DFT results

LaTl$_{2}$Sn (space group P4/mmm)
functional: DFT-r2SCAN
resistivity times mean free path along worst axis: 12.8 ×10⁻¹⁶ Ω m²

RhPt8Al2 (space group C2/m)
functional: DFT-r2SCAN
resistivity times mean free path along worst axis: 21.2 ×10⁻¹⁶ Ω m²

PtCu2Al6 (space group Immm)
functional: DFT-r2SCAN
resistivity times mean free path along worst axis: 10.6 ×10⁻¹⁶ Ω m²

KAg$_{2}$ (space group P6$_{3}$/mmc)
functional: DFT-r2SCAN
resistivity times mean free path along worst axis: 22.4 ×10⁻¹⁶ Ω m²

InHf$_{4}$N$_{3}$ (space group P6$_{3}$/mmc)
functional: DFT-r2SCAN
resistivity times mean free path along worst axis: 28.9 ×10⁻¹⁶ Ω m²

Sr$_{3}$MgGa$_{3}$ (space group Cmcm)
functional: DFT-r2SCAN
resistivity times mean free path along worst axis: 57.5 ×10⁻¹⁶ Ω m²
spin polarisation of current: -25 %

Ba$_{2}$Pd$_{4}$AuIn$_{3}$ (space group P$\bar{4}$m2)
functional: DFT-r2SCAN
resistivity times mean free path along worst axis: 31.1 ×10⁻¹⁶ Ω m²

Hf$_{2}$V$_{3}$Pt (space group R$\bar{3}$m)
functional: DFT-r2SCAN
resistivity times mean free path along worst axis: 21.1 ×10⁻¹⁶ Ω m²

Sr$_{6}$ZnAl$_{2}$ (space group Immm)
functional: DFT-r2SCAN
resistivity times mean free path along worst axis: 79.3 ×10⁻¹⁶ Ω m²
spin polarisation of current: -15 %

Y$_{2}$Rh$_{3}$IrSi$_{4}$ (space group P$\bar{4}$m2)
functional: DFT-r2SCAN
resistivity times mean free path along worst axis: 20.3 ×10⁻¹⁶ Ω m²

Sn5Sb (space group P6/mmm)
functional: DFT-r2SCAN
resistivity times mean free path along worst axis: 9.58 ×10⁻¹⁶ Ω m²

HfAu$_{9}$ (space group C2/m)
functional: DFT-r2SCAN
resistivity times mean free path along worst axis: 18.3 ×10⁻¹⁶ Ω m²

MgNi$_{4}$Ga$_{8}$ (space group I4/mmm)
functional: DFT-r2SCAN
resistivity times mean free path along worst axis: 17.6 ×10⁻¹⁶ Ω m²

YRuSi$_{3}$ (space group I4mm)
functional: DFT-r2SCAN
resistivity times mean free path along worst axis: 19.5 ×10⁻¹⁶ Ω m²

Mg$_{6}$RhBi$_{2}$ (space group P$\bar{6}$2m)
functional: DFT-r2SCAN
resistivity times mean free path along worst axis: 19.1 ×10⁻¹⁶ Ω m²

Sr$_{6}$In$_{3}$Al (space group P2$_{1}$/m)
functional: DFT-r2SCAN
resistivity times mean free path along worst axis: 242 ×10⁻¹⁶ Ω m²

Sc3Ir4Zn (space group R-3m)
functional: DFT-r2SCAN
resistivity times mean free path along worst axis: 12.2 ×10⁻¹⁶ Ω m²

Sr3Ni4Ga2 (space group C2/m)
functional: DFT-r2SCAN
resistivity times mean free path along worst axis: 55.8 ×10⁻¹⁶ Ω m²

ScMg$_{2}$ZrAg$_{2}$Au$_{2}$ (space group P$\bar{4}$m2)
functional: DFT-r2SCAN
resistivity times mean free path along worst axis: 12.7 ×10⁻¹⁶ Ω m²

CaGaGe (space group C2/m)
functional: DFT-r2SCAN
resistivity times mean free path along worst axis: 39.9 ×10⁻¹⁶ Ω m²

WRuIr$_{6}$ (space group P4/mmm)
functional: DFT-r2SCAN
resistivity times mean free path along worst axis: 6.90 ×10⁻¹⁶ Ω m²

Rh$_{2}$SnBi (space group Pmc2$_{1}$)
functional: DFT-r2SCAN
resistivity times mean free path along worst axis: 55.6 ×10⁻¹⁶ Ω m²

V$_{8}$Ru (space group I4/mmm)
functional: DFT-r2SCAN
resistivity times mean free path along worst axis: 8.17 ×10⁻¹⁶ Ω m²

Mg11Pt4In9 (space group Cmmm)
functional: DFT-r2SCAN
resistivity times mean free path along worst axis: 19.4 ×10⁻¹⁶ Ω m²

tetragonal Li2UPd5 (space group I4/mmm, #139)
functional: DFT-r2SCAN
resistivity times mean free path along worst axis: 37.6 ×10⁻¹⁶ Ω m²

Y3Ga8 (space group C2/m)
functional: DFT-r2SCAN
resistivity times mean free path along worst axis: 35.6 ×10⁻¹⁶ Ω m²

La$_{4}$AlSnO (space group Cmcm)
functional: DFT-r2SCAN
resistivity times mean free path along worst axis: 36.5 ×10⁻¹⁶ Ω m²
spin polarisation of current: 6 %

Ca$_{3}$PtGa$_{3}$Ge$_{2}$ (space group P$\bar{6}$2m)
functional: DFT-r2SCAN
resistivity times mean free path along worst axis: 32.7 ×10⁻¹⁶ Ω m²

SrNiAl$_{3}$ (space group Pnma)
functional: DFT-r2SCAN
resistivity times mean free path along worst axis: 30.6 ×10⁻¹⁶ Ω m²

TaAgAu$_{2}$ (space group R3m)
functional: DFT-r2SCAN
resistivity times mean free path along worst axis: 12.8 ×10⁻¹⁶ Ω m²

Ba$_{2}$Pd$_{3}$Ga$_{4}$Sn (space group P$\bar{4}$m2)
functional: DFT-r2SCAN
resistivity times mean free path along worst axis: 46.4 ×10⁻¹⁶ Ω m²

La$_{3}$Ag$_{2}$Au$_{4}$ (space group C2/m)
functional: DFT-r2SCAN
resistivity times mean free path along worst axis: 20.5 ×10⁻¹⁶ Ω m²